DFT results

Tl4U3PuSe8 (R-3m) was studied in r²SCAN+rVV10, where its minimum U–Se interatomic distance equals 2.93 angstrom, its minimum Pu–Se interatomic distance equals 2.94 angstrom and its minimum Tl–Se interatomic distance equals 3.30 angstrom.
Y4Ir2InGe4 (C2/m) was studied in r²SCAN, where its imaginary dielectric function ε2 (interband only) at 3 eV equals 16 and its imaginary dielectric function ε2 (interband only) at 5 eV equals 9.1.
VFeRuGe (F-43m) was studied in r²SCAN, where its minimum Fe–Ge interatomic distance equals 2.56 angstrom and its minimum V–Ru interatomic distance equals 2.56 angstrom.
LaY2Rh3 (P-3m1) was studied in r²SCAN, where its minimum Y–Rh interatomic distance equals 2.92 angstrom and its minimum La–Rh interatomic distance equals 3.01 angstrom.
Within r²SCAN+U, RbFeCrF6 (C2) is found to have a magnetisation μ0M of 0.54 T.
CdThV2O8 (I-4m2) was studied in r²SCAN, where its electron density-of-states effective mass equals 1.5 m_e, its effective density of states for electrons at room temperature equals 4.7e+19 cm⁻³, its spacing of the two lowest CBs equals 0.10 eV, its mh* equals 4.9 m_e, its density-of-states mass md* for holes equals 7.1 m_e and its hole effective density of states (Nv) at room temperature equals 4.8e+20 cm⁻³.
FeCo2GaN (P4/mmm) was studied in r²SCAN, where its unscreened plasma energy of the conduction electrons equals 2.72 eV, its energy of the lowest plasmon mode equals 16.26 eV, its absorptance averaged over the solar spectrum in the opaque limit equals 49 %, its T_vis of a 10 nm film equals 26 %, its width of the energy range where the principal components of Re ε differ in sign equals 0.00 eV and its interband ε2 averaged over 800–2500 nm equals 29.
LiU3O8 (Amm2) was studied in r²SCAN+U, where its maximum spin moment within an atomic sphere equals 0.91 Bohr magnetons.
Within r²SCAN, HfTiAl6 (P4/mmm) is found to have a theoretical band gap Eg of 0.00 eV.
Within r²SCAN, Pd3PtB2 (Pm) is found to have a G of 45.9 GPa, a Young's modulus of elasticity of 128 GPa, a negative ratio of transverse to axial strain of 0.39, a ρ of 11.6 g cm⁻³, a hydrostatic bulk modulus of 194 GPa and a Ranganathan–Ostoja-Starzewski anisotropy index of 2.2.
CrTh3N6 (Cmc21) was studied in r²SCAN, where its conduction-band effective mass equals 4.70 m_e.
CmSI (R-3m) was studied in HSE06, where its theoretical band gap Eg equals 3.38 eV.
Ca4LaGa5 (P4/mmm) was studied in r²SCAN, where its average QTAIM atomic volume of Ca equals 14.8 Å^3, its average QTAIM atomic volume of La equals 24.7 Å^3 and its average QTAIM atomic volume of Ga equals 32.8 Å^3.
CsKSiOS2 (P-1) was studied in HSE06, where its theoretical band gap Eg equals 4.51 eV.
magnesium antimonate (P42/mnm) was studied in r²SCAN, where its pressure derivative of the band gap equals 53.0 meV/GPa, its theoretical V(dE_g/dV) equals -9.81 eV, its theoretical rate of change of the minimum vertical gap with the natural logarithm of volume equals -9.81 eV and its hydrostatic bulk modulus equals 185 GPa.
LaPd2Zn (R-3m) was studied in r²SCAN, where its wavelength at the reflectance minimum equals 520 nm and its reflectivity at the dip equals 41 %.
La2NiPd3Al2 (P3m1) was studied in r²SCAN, where its unscreened plasma energy of the conduction electrons equals 4.62 eV, its lowest bare plasma energy over all polarisations equals 3.49 eV, its energy of the lowest plasmon mode equals 12.17 eV, its LSPR quality factor −ε′/ε″ (λ = 633 nm) equals 0.12, its absorptance averaged over the solar spectrum in the opaque limit equals 40 % and its T_vis of a 10 nm film equals 35 %.
Within r²SCAN, Ba4Ni3CoS8 (Amm2) is found to have a maximum spin moment within an atomic sphere of 2.16 Bohr magnetons.
Within r²SCAN, CaYMg2 (P4/mmm) is found to have a Drude plasma energy ħΩ_p of 4.16 eV, a root mean square (RMS) electron velocity on the Fermi surface of 5.37 ×10⁵ m/s, a figure of merit ρ0λ of 15.8 ×10⁻¹⁶ Ω m², a minimum plasma frequency of 3.68 eV, a Drude plasma energy (maximum over directions) of 4.38 eV and a ρλ product along the best axis of 14.6 ×10⁻¹⁶ Ω m².
SrW8O24 (I-42m) was studied in HSE06, where its theoretical Eg (with SOC) equals 0.00 eV.
Within r²SCAN+rVV10, graphite (C) (P63/mmc) is found to have an occupation n_2p per C atom of 2.9 and a centroid of the occupied C 2p PDOS (EF = 0) of -7.12 eV.
Within r²SCAN+rVV10, Zn2Sn2SbAs3 (C2) is found to have a mean energy of the filled arsenic 4p states measured from the valence band edge of -3.07 eV.
Within r²SCAN+U, Cs2TlNi2F7 (I4/mmm) is found to have an average QTAIM atomic volume of Cs of 32.1 Å^3, an average QTAIM atomic volume of Tl of 24.1 Å^3, an average QTAIM atomic volume of Ni of 8.9 Å^3 and an average QTAIM atomic volume of F of 13.1 Å^3.
Within r²SCAN, Mn2Pd3 (I4/mmm) is found to have a formation enthalpy of -0.48 eV/atom.